Simulation summary

- CuPt-ordered In0.5Ga0.5Sb: PBE length of lattice vector a 4.545 Å, lattice parameter c 22.31 Å, crystallographic density D_x 5.342 g cm⁻³, mean NN distance 2.740 Å, shortest Sb nearest-neighbour distance 2.692 Å, first-shell Sb bond distance (max.) 2.867 Å
- AgCo (Pm-3m): LDA D(E) averaged from about 0.2 eV below to about 0.2 eV above E_F 1.290 states/eV per atom, average band velocity magnitude at E_F 2.712 10⁵ m/s, DOS spin polarization near E_F -77.08 %, maximum spin magnetic moment on a single atom 1.680 μB
- Ga9Pt2Y3 (Immm): PBEsol D(E) averaged from about 0.4 eV below to about 0.4 eV above E_F 0.332 states/eV per atom
- SbGaS2Te (Imm2), at 1 GPa: PBEsol average volume per atom 27.7 Å3/atom
- half-Heusler IrMnSb, +2.4% uniaxial strain along [001]: PBE total magnetic moment per atom 1.01 μ_B/atom [expt.: unstrained IrMnSb (C1_b half-Heusler, F-43m): saturation moment per atom 1.27 μB]
- HgPbTe2 (P3m1): GW (G0W0 from PBE) calculated E_g 0.63 eV
- CGe2Sn3 (P3m1): PET-OMat-S (machine-learned potential) lowest zone-center optical phonon frequency (negative if imaginary) 35.09 cm-1
- CoLuSi (Pnma): PBE enthalpy of formation -0.78 eV/atom
- Al5Sb4As (I-4): PBEsol lowest zone-center optical phonon frequency (negative if imaginary) 79.37 cm-1, ε_∞ (isotropic average) 11.53, orientationally averaged refractive index in the long-wavelength limit 3.396
- MgW (Cmmm), +0.75% biaxial strain in the (001) plane: PET-OMAD-S (machine-learned potential) lowest zone-center optical phonon frequency (negative if imaginary) 101.2 cm-1
- AgCu3Ni2Sn2 (Pmm2): vdW-DF-C09 D(E) averaged from about 0.2 eV below to about 0.2 eV above E_F 0.455 states/eV per atom
- ordered Zn0.5Mg0.5O (P4/nmm): AM05 (remark: doubtful: it relaxed to a cell whose proportions differ from the given one's by over 8%) average volume per atom 13.0 Å3/atom